MoAl6 [Cmcm]
functional: r2SCAN
molybdenum 4d density of states at the Fermi energy per eV per molybdenum atom: 0.92
aluminum 3p density of states at the Fermi energy per eV per aluminum atom: 0.21

F5 K1 W1 [C2/c]
functional: r²SCAN+U
effective mass of electrons along the crystallographic a axis: 31 m_e
electron effective mass along [010]: 36 m_e

Au1 Si1 Sr1 [P2$_{1}$3]
functional: r2SCAN
Drude plasma energy ħΩ_p: 0.96 eV
RMS Fermi velocity: 2.32 ×10⁵ m/s
figure of merit ρ$_{0λ}$: 137 ×10⁻¹⁶ Ω m²

Cu1 Ga1 Y4 Zn2 [R-3m]
functional: r2SCAN
unscreened free-carrier plasma energy ħω_p: 3.81 eV
lowest plasmon energy ħω_pl: 12.95 eV
solar absorptance of an opaque sample: 48 %
VLT (10 nm film): 26 %
energy width ΔE of the hyperbolic window: 0.00 eV
mean interband ε″ (800–2500 nm): 14

C2 Na1 O6 Y1 [C2/c]
functional: r2SCAN
average atomic basin volume of sodium from Bader analysis: 9.4 Å³
average atomic basin volume of yttrium from Bader analysis: 12.0 Å³
average atomic basin volume of carbon from Bader analysis: 3.2 Å³
average atomic basin volume of oxygen from Bader analysis: 15.7 Å³

Ni1 P1 Se3 [C2/m]
functional: r²SCAN+rVV10
average atomic basin volume of nickel from Bader analysis: 11.6 Å³
average atomic basin volume of phosphorus from Bader analysis: 14.7 Å³
average atomic basin volume of selenium from Bader analysis: 27.1 Å³

Pd6 Sc1 Si4 [P-6m2]
functional: r2SCAN
unscreened free-carrier plasma energy ħω_p: 2.96 eV
unscreened plasma energy (minimum over polarisation directions): 2.79 eV
lowest plasmon energy ħω_pl: 18.29 eV
solar absorptance of an opaque sample: 47 %
VLT (10 nm film): 27 %
energy width ΔE of the hyperbolic window: 0.00 eV

Ac2 Br2 Si1 [P-3m1]
functional: r²SCAN+rVV10
barycentre of the filled part of the Br 4p band referenced to the valence band edge E$_{v}$: -4.02 eV

C$_{13}$H$_{16}$N$_{2}$O$_{6}$ [P-1]
functional: r²SCAN+rVV10
hole effective mass at 13° from [1−10]: 26 m_e

Ac1 O6 Rb3 Sb2 [P-3m1]
functional: r²SCAN shifted to the HSE06 gap
n$_{∞}$: 1.83
high-frequency relative permittivity: 3.34
optical constant n at 589 nm: 1.88
birefringence Δn at long wavelengths: 0.063
birefringence (λ = 589 nm): 0.080
ν$_{d}$: 22

Cr1 Hg1 O6 Se1 [C2]
functional: r2SCAN
CBM effective mass: 4.70 m_e

C$_{4}$H$_{3}$N$_{3}$O$_{4}$ [P2$_{1}$/c]
functional: r²SCAN+rVV10 shifted to the HSE06 gap
n$_{∞}$: 1.83
high-frequency relative permittivity: 3.36
optical constant n at 589 nm: 1.90
birefringence Δn at long wavelengths: 0.468
birefringence (λ = 589 nm): 0.536
ν$_{d}$: 15

spinel Co$_{2}$FeS$_{4}$
functional: r2SCAN
formation energy: -0.53 eV per atom

Ca2 Rh2 Zn1 [Immm]
functional: r2SCAN
ε$_{2}$^inter(3 eV): 11
ε$_{2}$^inter(5 eV): 3.7

Mn1 Rh6 V1 [P4/mmm]
functional: r2SCAN
fractional change in magnetic moment per fractional change in volume: 0.69
hydrostatic bulk modulus: 244 GPa

KSnVTe4 [Pm]
functional: r²SCAN+rVV10
net magnetization: 0.00 μ_B/atom